Computed values

B19 AuTi; PBEsol+DMFT; highest long-lived on-site d-electron moment in the paramagnetic (PM) phase 0.584 μ_B; largest instantaneous d-shell magnetic moment 1.744 μ_B; quasiparticle mass enhancement factor m*/m<sub>b</sub> 1.627
Ga<sub>2</sub>Ti<sub>3</sub>O (P4<sub>1</sub>32); PBEsol+DMFT; highest long-lived on-site d-electron moment in the paramagnetic (PM) phase 0.096 μ_B; largest instantaneous d-shell magnetic moment 1.591 μ_B
WV<sub>2</sub>, (10-10) film, ≈11-Å-thick layer, film plane {211} in the underlying cubic frame, outermost V exchanged for Nb; PBEsol+DMFT; highest long-lived on-site d-electron moment in the paramagnetic (PM) phase 0.228 μ_B; largest instantaneous d-shell magnetic moment 1.852 μ_B; quasiparticle mass enhancement factor m*/m<sub>b</sub> 1.173
Co<sub>8</sub>V (I4/mmm), neutral point defect Vac<sub>Co</sub> (next to 11 Co and 1 V), supercell size: 27 atoms; PBEsol+DMFT; highest long-lived on-site d-electron moment in the paramagnetic (PM) phase 0.757 μ_B; largest instantaneous d-shell magnetic moment 1.917 μ_B
SnMnAgSe<sub>4</sub> (Imma), point defect Cu<sub>Ag</sub>, 1 out of 4; PBEsol+DMFT; highest long-lived on-site d-electron moment in the paramagnetic (PM) phase 3.497 μ_B; largest instantaneous d-shell magnetic moment 3.689 μ_B
PtRhYSi<sub>2</sub> (Cmme); PBEsol+DMFT; highest long-lived on-site d-electron moment in the paramagnetic (PM) phase 0.000 μ_B; largest instantaneous d-shell magnetic moment 1.181 μ_B
CuCsF<sub>3</sub> (P4/mbm); PBEsol+DMFT; highest long-lived on-site d-electron moment in the paramagnetic (PM) phase 0.964 μ_B; largest instantaneous d-shell magnetic moment 0.986 μ_B
ordered CrTa<sub>0.5</sub>Nb<sub>0.5</sub>C<sub>2</sub> (R-3m), point defect Hf<sub>Nb</sub>, 1 out of 4; PBEsol+DMFT; highest long-lived on-site d-electron moment in the paramagnetic (PM) phase 1.064 μ_B; largest instantaneous d-shell magnetic moment 2.113 μ_B